Si(100)-(2×1):Br with one Br on each dimer atom, etch step (*Si)2SiBr2 → the surface without it + SiBr2(g) (SiBr2 leaving; once the site has reacted with 1 Br2), periodic surface cell, 1.18 nm² in area by transition-state theory on RPBE//r2SCAN+rVV10 (remark: r2SCAN+rVV10 missed its lab check on barriers; includes the strain of a crowded layer; one ligand starts as a bridge to another atom; other bonds change too) → log10 k for crossing the barrier at 25 °C (k in s⁻¹) -0.2, log10 k for crossing the barrier at 250 °C (k in s⁻¹) 5.5, log10 k for crossing the barrier at 600 °C (k in s⁻¹) 8.5
m-HfO$_{2}$($\bar{1}$11) surface, adsorbate-free, reaction AlMe2(OiPr) → AlMe(OiPr)* + Me* (dissociative adsorption), simulation box cross-sectional area: 1.31 nm2 by transition-state theory on HSE06-D3(BJ)//r2SCAN+rVV10 (remark: r2SCAN+rVV10 missed its lab check on barriers; a lower path may exist) → log10(k/s⁻¹) from the adsorbed state at 100 °C 5.0, log10(k/s⁻¹) from the adsorbed state at 200 °C 6.6, log10(k/s⁻¹) from the adsorbed state at 300 °C 7.7, log10(k/s⁻¹) from the adsorbed state at 400 °C 8.4
H-passivated GaP(001) with a 2×2 reconstruction, reaction Ga(C2H5)3(g) + H* → Ga(C2H5)2* + C2H6(g) (exchange with a surface group; the molecule's C atom bonds to the surface group's H atom, and the rest of the molecule stays on the surface) at a surface P atom, one H per dimer, 1.18 nm² cell by transition-state theory on r2SCAN+rVV10 (remark: not checked against measurements) → log10(k/s⁻¹) from the adsorbed state at 400 °C 6.7, log10(k/s⁻¹) from the adsorbed state at 550 °C 7.8, log10(k/s⁻¹) from the adsorbed state at 700 °C 8.5
bare rutile GeO2(110), etch step *Ge + *OH + HBr(g) → *Ge-Br + H2O(g) (HBr turning OH into H2O; once the site has reacted with 1 HBr), 1.07 nm² cell by transition-state theory on HSE06-D3(BJ)//r2SCAN+rVV10 (remark: not checked against measurements; sensitive to the slab's thickness; the products lie above the transition state) → log10(k/s⁻¹) for barrier crossing from the adsorbed state at 25 °C 11.3, log10(k/s⁻¹) for barrier crossing from the adsorbed state at 250 °C 11.5, log10(k/s⁻¹) for barrier crossing from the adsorbed state at 600 °C 11.6
amorphous SiO$_{2}$ with 4.1 × 10¹⁴ OH groups/cm², reaction O-H* + O-P(NMe2)2* → (O)2P(NMe2)* + HNMe2 (later ligand exchange; following O-H* + P(NMe2)3 → O-P(NMe2)2* + HNMe2; the grafted P is bonded to one O of the surface), simulation box cross-sectional area: 1.45 nm2 by transition-state theory on rev-vdW-DF2//r2SCAN+rVV10 (remark: r2SCAN+rVV10 missed its lab check on barriers; a lower path may exist; one patch of a glass that a learned potential made) → log₁₀ k at 100 °C (barrier crossing, k in s⁻¹) -0.2, log₁₀ k at 200 °C (barrier crossing, k in s⁻¹) 2.8, log₁₀ k at 300 °C (barrier crossing, k in s⁻¹) 4.7, log₁₀ k at 400 °C (barrier crossing, k in s⁻¹) 6.1
bare MgO(100), reaction AlMe3 → AlMe2* + Me* (dissociative adsorption), 1.41 nm² cell by transition-state theory on rev-vdW-DF2//r2SCAN+rVV10 (remark: r2SCAN+rVV10 missed its lab check on barriers) → log10(k/s⁻¹) from the adsorbed state at 100 °C -13.4, log10(k/s⁻¹) from the adsorbed state at 200 °C -7.7, log10(k/s⁻¹) from the adsorbed state at 300 °C -4.0, log10(k/s⁻¹) from the adsorbed state at 400 °C -1.4
clean InN(0001)-(2×2) with In adatoms, reaction N2H4(g) → NH2* + NH2* (dissociative adsorption; NH2 goes to the In rest atom and NH2 to the In adatom) at an adatom and the nearest rest atom (bare In and bare In), slab model with a 1.30 nm² lateral cell by transition-state theory on r2SCAN+rVV10 (remark: this method missed its lab check on barriers; a structure isn't fully relaxed) → log10(k/s⁻¹) from the adsorbed state at 400 °C 6.4, log10(k/s⁻¹) from the adsorbed state at 550 °C 7.8, log10(k/s⁻¹) from the adsorbed state at 700 °C 8.8
2×1-reconstructed Ge(001), otherwise Cl-terminated, reaction F* + H* → HF(g) (recombinative desorption) at the two atoms of one dimer (Ge-F and Sn-H), slab model with a 2.56 nm² lateral cell by transition-state theory on HSE06-D3(BJ)//r2SCAN+rVV10 with a ωB97M-V cluster correction (remark: r2SCAN+rVV10 missed its lab check on barriers) → log10 k (k in s⁻¹) at 300 °C -2.8, log10 k (k in s⁻¹) at 400 °C -0.4, log10 k (k in s⁻¹) at 500 °C 1.3